Simulation summary

Compound & Space group & Theory & Calculated electronic band gap from the dielectric-dependent range-separated hybrid DD-RSH-CAM [eV] \\
\hline
tetragonal ordered BeSe$_{0.5}$S$_{0.5}$ & P$\bar{4}$m2 & DD-RSH-CAM & 3.95 \\